{"compound": "Pca2_1 Hf0.5Zr0.5O2 (100) slab in vacuum (6 cation layers)", "system": "polar axis c, Hf and Zr in alternate planes, 1×2 cell, bare, doped with 1 Ge for Hf per 51 Å² cell, dopants in the outermost cation layer at the face with the lower vacuum level before doping", "method": "r2SCAN on r2SCAN+rVV10 geometries", "remark": "not checked against measurements; the doped film is only metastable", "solution energy (taking up rutile GeO2 and giving off monoclinic HfO2) [eV per Ge]": -0.608, "change on doping in the vacuum-level step (face with the higher vacuum level before doping minus face with the lower vacuum level before doping) [eV]": 0.07}
{"compound": "free-standing (101) slab of tetragonal (P42/nmc) ZrO2 with 6 cation layers", "system": "indexed on a 3.6 × 3.6 × 5.2 Å cell, bare, doped with 1 Ge for Zr per 45 Å² cell, dopants in the second cation layer", "method": "LDA on r2SCAN+rVV10 geometries", "remark": "not checked against measurements", "solution energy (taking up rutile GeO2 and giving off monoclinic ZrO2) [eV per Ge]": 0.234, "change on doping in the vacuum-level step (face near the dopants minus far face) [eV]": -0.20}